Computed values

- Os2Al3 (I4/mmm, No. 139), free-standing 2.83 nm thick (001) film, 20 atomic layers, Al termination top and bottom, bulk-truncated d12(Al–Os) = 1.26 Å, 300 K, I ∥ [010], site-projected within atomic spheres: r²SCAN percentage of ballistic conductance due to states more than 75% localized within 5 Å of the surface 27 %